First-principles data

| compound | case | theory | remark | C 1s BE (vs. E_vac of the adsorbate-free surface, one-point calibration to experiment) [eV] |
|---|---|---|---|---|
| α-cristobalite SiO2(101) slab terminated by 2.4 Me3SiO and 2.4 OH groups per nm² of surface | C atom (in C10H10Ni; bonded to H and 2 C, and to C of the surface) of reacted NiCp2 (turned into C11H13Ni (with CH3 from the slab, on Si)), adsorbed at an areal density of 0.61/nm² | r2SCAN ΔSCF on r2SCAN+rVV10 geometries | its lab check passed, but had no case like this; one of several forms of this termination; other products may be lower | 289.50 |
| surface-fluorinated monoclinic HfO2(001) bearing 7.6 bridging fluorine atoms per square nanometer | C atom (bonded to 3 H and N; one of 2 alike) of intact adsorbed HNMe2, adsorbed at an areal density of 0.95/nm² | r2SCAN ΔSCF on r2SCAN+rVV10 geometries | its lab check passed, but had no case like this; one of several forms of this termination; the surface is metastable, as it has a lower form | 291.46 |